Calculated properties

Cr at the Σ13 (510)[001] symmetric tilt grain boundary in bcc Mo, one solute atom per 0.76 nm² / r²SCAN (remark: not checked against measurements) / E_seg^FS (substitutional site in bulk Mo → most stable site on either fracture surface, negative = bound) -1.08 eV